harmonic transition-state theory on rev-vdW-DF2 gives the reaction Ru(cyclo[CCHCHCHCH])* → Ru* + cyclo[CCHCHCHCH]* on Ru(10-11) (remark: this method missed its lab check on barriers) a log10(kf/s⁻¹) at 200 °C of 6.5, a log10(kf/s⁻¹) at 300 °C of 7.7, a log10(kf/s⁻¹) at 400 °C of 8.6 and a base-10 logarithm of the per-site reverse rate constant in s⁻¹ at 300 °C and unit coverages of 7.1.

harmonic transition-state theory on rev-vdW-DF2 predicts that the reaction CH3Cl* → CH3* + Cl* on Si-terminated C49-TiSi2(021) (axes a < c < b) (remark: this method missed its lab check on barriers) has a log10(kf/s⁻¹) at 200 °C of 8.3, a log10(kf/s⁻¹) at 300 °C of 9.0, a log10(kf/s⁻¹) at 400 °C of 9.6, a base-10 logarithm of the per-site reverse rate constant in s⁻¹ at 300 °C and unit coverages of -9.3 and a log10 of the reactive uptake coefficient per gas-surface collision at T = 300 °C of -3.0.

harmonic transition-state theory on optB88-vdW//rev-vdW-DF2 predicts that the dissociation of adsorbed CNH2 into adsorbed CNH and H on the Al/Co-terminated CoAl(110) surface (remark: the same calculation in rev-vdW-DF2 missed its lab check on barriers) has a log10(kf/s⁻¹) at 200 °C of -0.8, a log10(kf/s⁻¹) at 300 °C of 1.7, a log10(kf/s⁻¹) at 400 °C of 3.4 and a base-10 logarithm of the per-site reverse rate constant in s⁻¹ at 300 °C and unit coverages of 0.2.

harmonic transition-state theory on r2SCAN+rVV10//rev-vdW-DF2 gives the *Al(N(CH3)2)3 + *TiI4 → *Al(N(CH3)2)3I + *TiI3 step over the Al-terminated γ-TiAl (110) facet (remark: the same calculation in rev-vdW-DF2 missed its lab check on barriers; the energy of spin polarization is rev-vdW-DF2's; an adsorbed state has a lower form, perhaps behind a barrier; the program warned about an electronic state; close to its periodic image, so may depend on the cell's size; a lower minimum lies just before the saddle; the slab's lower magnetic state isn't used) a common logarithm of the rate constant of the forward reaction in s⁻¹ per site, at 200 °C and unit coverages of 13.0, a common logarithm of the rate constant of the forward reaction in s⁻¹ per site, at 300 °C and unit coverages of 13.1 and a common logarithm of the rate constant of the forward reaction in s⁻¹ per site, at 400 °C and unit coverages of 13.1.

harmonic transition-state theory on RPBE//rev-vdW-DF2 gives the elementary step MoOCl4* + H* → MoOCl3* + HCl* on hexagonal MoSi2(10-11) with Si termination (remark: only an estimate, as no saddle converged) a common logarithm of the rate constant of the forward reaction in s⁻¹ per site, at 200 °C and unit coverages of -2.5, a common logarithm of the rate constant of the forward reaction in s⁻¹ per site, at 300 °C and unit coverages of 0.3, a common logarithm of the rate constant of the forward reaction in s⁻¹ per site, at 400 °C and unit coverages of 2.3 and a base-10 logarithm of the per-site reverse rate constant in s⁻¹ at 300 °C and unit coverages of 1.8.

harmonic transition-state theory on r2SCAN+rVV10//rev-vdW-DF2 gives Pt–acac bond cleavage in Pt(acac)2 adsorbed on Pt(111) yielding surface-bound Pt(acac) and acac fragments (acac: acetylacetonate) (remark: the same calculation in rev-vdW-DF2 missed its lab check on barriers; DFT didn't follow the whole path; the saddle is mainly another motion than the bond's breaking) a log10(kf/s⁻¹) at 200 °C of 3.9, a log10(kf/s⁻¹) at 300 °C of 5.8, a log10(kf/s⁻¹) at 400 °C of 7.2, a base-10 logarithm of the per-site reverse rate constant in s⁻¹ at 300 °C and unit coverages of 8.6 and a log10 of the reactive uptake coefficient per gas-surface collision at T = 300 °C of 0.0.

harmonic transition-state theory on r2SCAN+rVV10//rev-vdW-DF2 gives the reaction cyclo[C(CH2CH3)(O)CHCHCHCH]* → CH3CH2C(O)CHCHCHCH* on Ir(111) (remark: the same calculation in rev-vdW-DF2 missed its lab check on barriers) a log10(kf/s⁻¹) at 200 °C of 6.1, a log10(kf/s⁻¹) at 300 °C of 7.4, a log10(kf/s⁻¹) at 400 °C of 8.4 and a 300 °C reverse rate constant, log10(k/s⁻¹) of 3.6.

harmonic transition-state theory on r2SCAN+rVV10//rev-vdW-DF2 gives the dissociation of adsorbed HI into adsorbed H and I on Al/Sc-terminated Al3Sc(111) (remark: the same calculation in rev-vdW-DF2 missed its lab check on barriers; the saddle is mainly another motion than the bond's breaking) a log10(kf/s⁻¹) at 200 °C of 12.2, a log10(kf/s⁻¹) at 300 °C of 12.4, a log10(kf/s⁻¹) at 400 °C of 12.5, a base-10 logarithm of the per-site reverse rate constant in s⁻¹ at 300 °C and unit coverages of -4.2 and a log10 of the reactive uptake coefficient per gas-surface collision at T = 300 °C of 0.0.

harmonic transition-state theory on optB88-vdW//rev-vdW-DF2 gives AlBr* → Al* + Br* on Mo(111) (remark: the same calculation in rev-vdW-DF2 missed its lab check on barriers) a log10(kf/s⁻¹) at 200 °C of 11.6, a log10(kf/s⁻¹) at 300 °C of 11.7, a log10(kf/s⁻¹) at 400 °C of 11.8, a base-10 logarithm of the per-site reverse rate constant in s⁻¹ at 300 °C and unit coverages of 7.3 and a log10 of the reactive uptake coefficient per gas-surface collision at T = 300 °C of 0.0.

harmonic transition-state theory on RPBE//rev-vdW-DF2 gives CHOH* ⟶ COH* + H* at the Si-terminated (011) facet of IrSi (lattice constants b < a < c) a log10(kf/s⁻¹) at 200 °C of 2.3, a log10(kf/s⁻¹) at 300 °C of 4.2, a log10(kf/s⁻¹) at 400 °C of 5.6 and a base-10 logarithm of the per-site reverse rate constant in s⁻¹ at 300 °C and unit coverages of 4.6.

harmonic transition-state theory on RPBE//rev-vdW-DF2 gives the dissociation of adsorbed CH3F into adsorbed CH3 and F on the Co/Si-terminated CoSi(100) surface a log10(kf/s⁻¹) at 200 °C of 0.9, a log10(kf/s⁻¹) at 300 °C of 2.7, a log10(kf/s⁻¹) at 400 °C of 4.0, a base-10 logarithm of the per-site reverse rate constant in s⁻¹ at 300 °C and unit coverages of -10.6 and a log10 of the reactive uptake coefficient per gas-surface collision at T = 300 °C of -13.0.

harmonic transition-state theory on rev-vdW-DF2 gives the elementary step c-(CCCH2CCHCHCHCH)* → CH2CCHCHCHCHCC* on the silicon-terminated PtSi(011) surface (cell with b < a < c) (remark: this method missed its lab check on barriers) a log10(kf/s⁻¹) at 200 °C of 8.6, a log10(kf/s⁻¹) at 300 °C of 9.6, a log10(kf/s⁻¹) at 400 °C of 10.3 and a 300 °C reverse rate constant, log10(k/s⁻¹) of 4.9.

harmonic transition-state theory on r2SCAN+rVV10//rev-vdW-DF2 predicts that the reaction MoO2NBr* → MoO2N* + Br* on Mo/N-terminated β-Mo2N(001) (remark: the same calculation in rev-vdW-DF2 missed its lab check on barriers) has a log10(kf/s⁻¹) at 200 °C of 12.3, a log10(kf/s⁻¹) at 300 °C of 12.3, a log10(kf/s⁻¹) at 400 °C of 12.4 and a base-10 logarithm of the per-site reverse rate constant in s⁻¹ at 300 °C and unit coverages of 9.2.

harmonic transition-state theory on RPBE//rev-vdW-DF2 predicts that the surface reaction NH3(ads) + I(ads) → NH2(ads) + HI(ads) on Al/Ni-terminated NiAl(110) has a common logarithm of the rate constant of the forward reaction in s⁻¹ per site, at 200 °C and unit coverages of -7.9, a common logarithm of the rate constant of the forward reaction in s⁻¹ per site, at 300 °C and unit coverages of -4.4, a common logarithm of the rate constant of the forward reaction in s⁻¹ per site, at 400 °C and unit coverages of -2.0 and a base-10 logarithm of the per-site reverse rate constant in s⁻¹ at 300 °C and unit coverages of 8.2.

harmonic transition-state theory on rev-vdW-DF2 predicts that CH3NH2_ad → CH2NH2_ad + H_ad on RhSi(011) (MnP-type, Si-terminated, axes b < a < c) (remark: this method missed its lab check on barriers) has a log10(kf/s⁻¹) at 200 °C of -1.9, a log10(kf/s⁻¹) at 300 °C of 0.5, a log10(kf/s⁻¹) at 400 °C of 2.2, a base-10 logarithm of the per-site reverse rate constant in s⁻¹ at 300 °C and unit coverages of 5.2 and a log10 of the reactive uptake coefficient per gas-surface collision at T = 300 °C of -4.2.

harmonic transition-state theory on r2SCAN+rVV10//rev-vdW-DF2 predicts that the ALD surface step Ir(CH2CHCH2)* + H* → Ir* + CH3CHCH2* on the Al/Ir-terminated IrAl(110) slab (remark: the same calculation in rev-vdW-DF2 missed its lab check on barriers; a much lower path may exist) has a common logarithm of the rate constant of the forward reaction in s⁻¹ per site, at 200 °C and unit coverages of -2.9, a common logarithm of the rate constant of the forward reaction in s⁻¹ per site, at 300 °C and unit coverages of -0.3, a common logarithm of the rate constant of the forward reaction in s⁻¹ per site, at 400 °C and unit coverages of 1.5 and a base-10 logarithm of the per-site reverse rate constant in s⁻¹ at 300 °C and unit coverages of 9.1.